adsorbate-free Rh(111), C atom (in C4O4W; bonded to O and W; one of 3 alike) of reacted W(CO)6 (split into C4O4W (on Rh) and 2 × CO (on Rh)), θ = 1.01 nm⁻² by r2SCAN+rVV10 (remark: other products may be lower) -> bond length C-O 1.14 Å, bond length C-W 2.03 Å, height above the adsorbate-free surface's top heavy atom 3.6 Å
an isolated pair of neutral Rb and Xe atoms, lowest electronic state found, relative to the separate atoms by scalar-relativistic LDA (remark: not checked against measurements) -> interaction energy (0.3 Å apart) 11535.2 eV, interaction energy (0.35 Å apart) 7884.9 eV, interaction energy (0.4 Å apart) 5419.2 eV, interaction energy (0.45 Å apart) 3856.2 eV, interaction energy (0.5 Å apart) 2850.1 eV, interaction energy (0.6 Å apart) 1664.7 eV
clean tungsten (110) surface, reaction Ta(NMe2)5 → C10H29N5Ta* + H* (by C-H scission; Ta(NMe2)5 = pentakis(dimethylamido)tantalum), lateral cell area: 1.13 nm² by optB88-vdW//r2SCAN+rVV10 (remark: not checked against measurements) -> reaction energy (from the separated reactants to the adsorbed products, with the surface annealed) -2.73 eV
cubic RuSi [Pm-3m, #221], unsupported 1.77-nm-thick nanosheet with (111) faces, made, 21 atomic layers thick, Si-terminated top and bottom, current in the [1-21] direction at 300 K by DFT (r2SCAN) (remark: not checked against measurements) -> ballistic conductance per width (Fermi level shifted by -0.2 eV) 10.9 G₀/nm, ballistic conductance per width (Fermi level shifted by -0.1 eV) 10.3 G₀/nm, ballistic conductance per width (Fermi level shifted by +0.1 eV) 9.38 G₀/nm, ballistic conductance per width (Fermi level shifted by +0.2 eV) 8.42 G₀/nm
Si, divacancy, minimum-energy configuration at every charge state by hybrid DFT (HSE06) -> lowest principal value of the elastic dipole (positive if it expands the crystal) (charge +1, Fermi level at the valence band top) -36.6 eV, middle principal value of the elastic dipole (positive if it expands the crystal) (charge +1, Fermi level at the valence band top) -7.9 eV, highest principal value of the elastic dipole (positive if it expands the crystal) (charge +1, Fermi level at the valence band top) -0.5 eV
SiBr* + H* → HBr* + Si* on TaSi2 (10-12), Si-terminated surface by optB88-vdW//rev-vdW-DF2 (remark: not checked against measurements) -> reaction energy (each species adsorbed separately) 1.28 eV
fcc Cu bicrystal with substitutional Pb at its Σ5 (310)[001] symmetric tilt boundary, one Pb atom per 0.20 nm² of GB area, tension normal to the GB at 0 K, lateral lattice parameters fixed, 40-site bicrystal, minimum width 3.6 Å, GB spacing 12 Å by DFT (r2SCAN) -> mean lateral stress (at the highest normal stress, tension positive) 6.9 GPa, shear stress on the boundary plane (at the highest normal stress) 0.0 GPa
amorphous InGaZnO4 with a low mass density of 5.24 g cm⁻³, Zn atom (with a share of the trapped electrons; neighbours O at 1.92, 1.95 and 2.41 Å; nearest metal Ga at 2.57 Å; 1.67 Å from the defect) at an O vacancy (charge 0; the missing O was bonded to 1 In, 2 Ga and 1 Zn; nearest metals Zn at 1.7 Å, Ga at 1.8 Å, Ga at 1.9 Å, In at 2.5 Å and Zn at 3.7 Å) by LAK ΔSCF on r2SCAN geometries (remark: not checked against measurements; a learned potential made the glass) -> core-level Zn 2p binding-energy shift (relative to its element's mean in the defect-free film) 0.03 eV